First-principles data

HSE06 hybrid DFT run on Ta5VSn2 (P-4m2) finished: electronic density of states near the Fermi level (within about 0.4 eV) = 0.824 states/eV per atom
HSE06 hybrid DFT run on Ga6AlAs7 (R3, No. 146), neutral gallium vacancy (site 2 of 2), 42-atom host supercell (remark: doubtful) finished: computed widest gap in the density of states around E_F = 1.276 eV, total spin magnetic moment of the cell = 0.248 μB, largest on-site spin moment = 0.032 μB